compound	space group	functional	remark	average DOS within approximately ±0.4 eV of the Fermi level [states/eV per atom]
Co2Al5	P63/mmc	DFT-PBEsol	doubtful: the average over energy may be far from the value at the Fermi level itself, and can even change the other way	0.286
BN<sub>2</sub>Sb	P3m1, no. 156	r2SCAN+rVV10	doubtful: the average over energy may be far from the value at the Fermi level itself, and can even change the other way	0.012